Calculated properties

[PET-OMAD-S (machine-learned potential)] AgRhSe2 (space group R3m): ΔEf = -0.2 eV atom⁻¹
[optB86b-vdW] InMnVBr6 (space group P312) (remark: doubtful: it includes the strain energy of another functional's geometry): ΔEf = -1.0 eV atom⁻¹
[PET-OMat-S (machine-learned potential)] Ba2GeTe4 (space group P2_1/m): ΔEf = -1.0 eV atom⁻¹
[AM05] Hf3Ti2In (space group Cmmm): ΔEf = -0.1 eV atom⁻¹
[r²SCAN] Al4CSO3 (space group Cmc2_1): ΔEf = -2.2 eV atom⁻¹
[HSE06] SnGe2Si5 (space group R3m) (remark: doubtful: it includes the strain energy of another functional's geometry): ΔEf = 0.1 eV atom⁻¹
[r²SCAN] Ga8PAs7 (space group R3m): ΔEf = -0.5 eV atom⁻¹
[LDA] MgZnSe2 (space group I-42d): ΔEf = -0.9 eV atom⁻¹
[PBEsol] Ga2AlB3N2As4 (space group Cm): ΔEf = -0.1 eV atom⁻¹
[r2SCAN+rVV10] ScTiPd2 (space group P4/mmm): ΔEf = -0.7 eV atom⁻¹
[PET-OMAD-S (machine-learned potential)] NaIr3B (space group P6/mmm): ΔEf = 0.0 eV atom⁻¹
[RPA@r2SCAN] K2Pt (space group Fm-3m): ΔEf = 0.0 eV atom⁻¹
[PET-OMAD-S (machine-learned potential)] Al4PAsSb2 (space group Amm2): ΔEf = -0.3 eV atom⁻¹
[MACE-MPA-0 (machine-learned potential)] TiW2Co (space group Imm2): ΔEf = 0.0 eV atom⁻¹
[PBEsol] Ga3Al2Bi2Sb3 (space group C2): ΔEf = 0.0 eV atom⁻¹
[RPA@r2SCAN] BSe (space group Fmm2): ΔEf = -0.3 eV atom⁻¹
[HSE06] W3Ge (space group P4/mmm): ΔEf = 0.4 eV atom⁻¹
[r²SCAN] Mg3Sc4Ti (space group P4/mmm): ΔEf = 0.0 eV atom⁻¹
[PET-OMAD-S (machine-learned potential)] WMoRh2 (space group I4/mmm): ΔEf = -0.2 eV atom⁻¹
[optB88-vdW] NaSbO2 (space group C2/c) (remark: doubtful: it includes the strain energy of another functional's geometry): ΔEf = -1.6 eV atom⁻¹
[LDA] Sc3Pb2 (space group R-3m): ΔEf = -0.3 eV atom⁻¹
[RPA@PBEsol] PtNi2Al (space group I-4m2) (remark: doubtful: it includes the strain energy of another functional's geometry): ΔEf = -0.5 eV atom⁻¹
[rVV10] CaPb2Cl6 (space group C2/m): ΔEf = -1.8 eV atom⁻¹
[PBEsol] Rb3AlGa2Bi3H3 (space group R3): ΔEf = -0.3 eV atom⁻¹